Computed values

splitting of adsorbed CH₃C into adsorbed CH₂C and one hydrogen adatom on the silicon-terminated (210) face of TiSi (axis lengths b < c < a) by harmonic transition-state theory on RPBE//rev-vdW-DF2 => base-10 logarithm of the forward reaction rate constant in s⁻¹ at 200 °C 7.3, base-10 logarithm of the forward reaction rate constant in s⁻¹ at 300 °C 8.3, base-10 logarithm of the forward reaction rate constant in s⁻¹ at 400 °C 9.1, base-10 logarithm of the per-site reverse rate constant in s⁻¹ at 300 °C and unit coverages 10.8
clean InAs (110) facet, reaction Zn (adatom) + In (top layer) → Zn (top layer) + In (adatom) (an adatom's exchange into the top layer), 1.57 nm² cell by transition-state theory on HSE06-D3(BJ)//r²SCAN+rVV10 (remark: not checked against measurements) => decadic logarithm of the kinetic constant for passing over the barrier, k in s⁻¹, at 400 °C 5.0, decadic logarithm of the kinetic constant for passing over the barrier, k in s⁻¹, at 550 °C 6.4, decadic logarithm of the kinetic constant for passing over the barrier, k in s⁻¹, at 700 °C 7.3
amorphous SiO₂ surface carrying 4.1 × 10¹⁴ OH/cm², band of the O-H stretch of hydrogen-bonded OH bonded to Si (the lower in wavenumber of 2 such; one mode per cell), 1.5 nm² cell by r²SCAN+rVV10 (remark: such values missed their lab check in r2SCAN+rVV10; one small patch, and a learned potential made the glass; rough for a hydrogen-bonded group) => fundamental frequency in the Morse oscillator model 3196 1/cm
tetragonal LaNiBN (P4/nmm), r2SCAN structure by LAK + Boltzmann transport with a constant mean free path (remark: the same calculation in r2SCAN missed its lab check) => low-field ordinary Hall constant at 295 K for a field applied along the a direction (positive if hole-like) -2.59 ×10⁻¹⁰ m³/C, low-field ordinary Hall coefficient R_H at 295 K for B ∥ c -0.040 ×10⁻¹⁰ m³/C, orientation-averaged normal Hall coefficient at 295 K (low field, negative for n-type conduction) -1.74 ×10⁻¹⁰ m³/C
monoclinic IGZO (P2/m), (Va_In + N_O) complex, Ga and Zn ordered in rows, charge +2, on the In site with 6 O at 2.15 to 2.21 Å and the O site with 1 Ga at 1.94 Å and 3 In at 2.21 to 2.23 Å, atom: O with 1 N at 1.27 Å and 2 In at 2.38 to 2.45 Å, 1.3 Å from the defect by r²SCAN ΔSCF (remark: such values missed their lab check) => initial-state O 1s binding-energy shift with respect to the corresponding site in the pristine crystal 3.48 eV
gaseous Mg(NiPr2)2 by PBE0-D3(BJ) => central-atom-to-ligand Mg-N distance 1.913 angstrom, intrinsic atomic orbital charge on the central Mg 1.57 e, Bader charge of the central Mg atom 1.68 e
bare TiN(100) slab, reaction Mo(PhEt)2 → C16H19Mo* + H* (by C-H scission, on the surface's metal atoms; Mo(PhEt)2 = bis(ethylbenzene)molybdenum) at a full inhibitor layer of aniline (bound by aniline → C6H6N* + ½ H2; 4.5 per nm²), less one molecule per cell,, 1.78 nm² cell by optB88-vdW//r²SCAN+rVV10 (remark: not checked against measurements; a structure isn't fully relaxed; other bonds change too) => E_TS relative to the separated reactants 0.68 eV, TS energy on the inhibited surface relative to that on the uninhibited surface, each at its best site 0.78 eV, E(adsorbed products) − E(separated reactants) 0.52 eV
SiH₃_ad → SiH₂_ad + H_ad on δ-Ni₂Si (100) (Ni-terminated, axes b < a < c) by rev-vdW-DF2 (remark: this method missed its lab check) => activation energy from the adsorbed reactant 0.37 eV
Ru5/Ta(110), unreacted with the surface by r²SCAN+rVV10 (remark: this method missed its lab check) => energy of the heaped or upright form less the flat-lying form 3.01 eV
pair of neutral Ti and Mn atoms in vacuum, lowest electronic state found by scalar-relativistic r²SCAN => splitting between the two lowest-energy electron configurations found (R = 0.2 Å) 0.40 eV, splitting between the two lowest-energy electron configurations found (R = 0.25 Å) 0.18 eV, splitting between the two lowest-energy electron configurations found (R = 0.3 Å) 0.81 eV, splitting between the two lowest-energy electron configurations found (R = 0.35 Å) 0.08 eV, splitting between the two lowest-energy electron configurations found (R = 0.4 Å) 0.61 eV, splitting between the two lowest-energy electron configurations found (R = 0.5 Å) 0.60 eV
free pair of neutral lithium atoms, lowest electronic state found, relative to the separate atoms by scalar-relativistic Hartree-Fock (remark: not checked against measurements) => interaction energy at a separation of 0.25 Å 205.5 eV, interaction energy at a separation of 0.3 Å 149.9 eV, interaction energy at a separation of 0.35 Å 111.7 eV, interaction energy at a separation of 0.4 Å 84.28 eV, interaction energy at a separation of 0.45 Å 64.08 eV, interaction energy at a separation of 0.5 Å 49.15 eV
amorphous oxide of Ga and Zn in the atomic ratio 1:5, Zn atom (neighbours O at 1.96, 2.03 and 2.08 Å; H at 1.68 Å; nearest metal Zn at 2.81 Å; 1.68 Å from the defect) at an O vacancy holding two H (charge +2; as one H on metal and a hydroxyl; the missing O was bonded to 4 Zn; nearest metals Zn at 2.1 Å, Zn at 2.2 Å, Zn at 2.3 Å, Zn at 2.8 Å and Zn at 3.7 Å) by HSE06 ΔSCF on r²SCAN geometries (remark: not checked against measurements; a learned potential made the glass; without the cell's charged background, about 0.2 eV higher per unit of positive charge) => Zn 2p core-level binding energy shift relative to the Zn average in the defect-free film 0.60 eV
transfer of one bromine atom from adsorbed MoO₂(NH)Br to the Mo/N-terminated β-Mo₂N(001) surface to leave adsorbed MoO₂(NH) by RPBE//rev-vdW-DF2 (remark: this method puts whole depositions too far uphill; the program warned about an electronic state) => ΔE of reaction with adsorbates at infinite separation -0.04 eV
Y in place of Hf paired with a vacancy of O at the 180° domain wall on (100) in polar orthorhombic (Pca21) HfO2, with the tetragonal pattern kept and the polar layers in register, charge +1, defect at (0.5, 0, 0.5) and (0.25, -0.25, 0.75) of the non-polar parent's cell, 3-fold O site, one defect per 51 Å² of wall, wall moving with oxygen staying in its cation tetrahedron by HSE06 on r²SCAN+rVV10 geometries (remark: not checked against measurements; depends on the cell's width) => pristine-wall migration barrier for the same area of wall 0.337 eV
LaF3(0001), reaction La* + F* + Si(CH3)3(OCH3)(g) → La(OCH3)* + SiF(CH3)3(g) at a top La atom (originally bonded to 9 F), 1.33 nm² cell by rev-vdW-DF2//r²SCAN+rVV10 (remark: not checked against measurements) => reaction energy of the ligand's uptake 0.00 eV
rutile SnO2 (P42/mnm), interstitial Fe, charge +3, 5 unpaired electrons, no free-carrier scattering, 1e20 defects/cm³ by HSE06 (partly with r²SCAN force constants) + T-matrix and Boltzmann transport (remark: the same calculation in r2SCAN missed its lab check on dopants that give free carriers; the defect's scattering is probably a little low; leaves out scattering by the defect's spin or reorientation) => κ_lat perpendicular to c at room temperature 22.2 W m-1 K-1, κ_ph(300 K) along c 35.8 W m-1 K-1
an adlayer of EtCp on Al/Co-terminated CoAl(110), 1.6 nm² cell by r²SCAN+rVV10//rev-vdW-DF2 (remark: not checked against measurements; lies above a mixture of thinner and denser layers in rev-vdW-DF2; the slab's lower magnetic state isn't used) => E_f per adsorbate at 3.1 nm⁻² (average, referenced to CH₄(g) and H₂(g)) 6.71 eV
parallel-aligned BN homobilayer undergoing in-plane interlayer translation from Ab Bc to Ab Ca registry, under a vertical pressure of 1 GPa, sites lettered from the bottom, anions in capitals by optB86b-vdW (remark: not checked against measurements; sensitive to the choice of valence shells) => shear DW energy (FK model) 0.819 eV/nm, line energy of a tensile domain wall in the Frenkel-Kontorova model 1.312 eV/nm, width of a tensile domain wall in the Frenkel–Kontorova model 9.53 nm
fragmentation of adsorbed SiICH₃ into CH₃ and SiI adspecies on Si-terminated t-MoSi₂(112) by rev-vdW-DF2 (remark: this method missed its lab check; the surface itself rearranges) => activation energy from the adsorbed reactant 1.18 eV
a bilayer of α-In2Se3 (fourfold side up) on α-In2Se3 (fourfold side down) sliding from AbBcA BaCcB to AbBcA CbAaC stacking, at -4% biaxial strain, sites lettered from the bottom, anions in capitals by r²SCAN+rVV10 (remark: this method missed its lab check; a layer's own planes slip at some shifts, so it may keep its form only by symmetry) => Frenkel–Kontorova width of a shear-type domain wall 4.01 nm
the reaction Al(CH3)F2* → AlF2* + CH3* on Al-terminated RuAl(100) by harmonic transition-state theory on rev-vdW-DF2 (remark: this method missed its lab check on barriers) => base-10 logarithm of the forward reaction rate constant in s⁻¹ at 200 °C -2.5, base-10 logarithm of the forward reaction rate constant in s⁻¹ at 300 °C 0.2, base-10 logarithm of the forward reaction rate constant in s⁻¹ at 400 °C 2.2, base-10 logarithm of the per-site reverse rate constant in s⁻¹ at 300 °C and unit coverages 6.2, log10 γ at 300 °C, γ = reaction probability per gas-surface collision 0.0
gaseous AlCl2(hfac), name: dichloro(hexafluoroacetylacetonato)aluminium by binary-encounter-Bethe (BEB) theory on Hartree-Fock orbitals with an ωB97M-V threshold (remark: not checked against measurements) => 100 eV total electron ionisation (EI) cross-section 21.8 Å², 200 eV total electron ionisation (EI) cross-section 19.0 Å², 500 eV total electron ionisation (EI) cross-section 12.1 Å², 1000 eV total electron ionisation (EI) cross-section 7.59 Å²
cubic zinc-blende GaN with 33.3% of the cations substituted by Sc, stress-free, one quasi-random Ga32Sc16N48 cell by r²SCAN+rVV10 (remark: not checked against measurements) => E − E_wz 29.0 meV per formula unit
gas-phase EI fragmentation GeOBr + e⁻ → [GeO]⁺ + Br + 2e⁻ by r²SCAN-D4//ωB97X-D3(BJ) (remark: not checked against measurements) => reaction threshold energy from thermochemistry at 0 K 12.10 eV